Formula, Space group, Functional, Atomic volume [A^3/atom]
CsNbSBr4, C2, r²SCAN, 34.7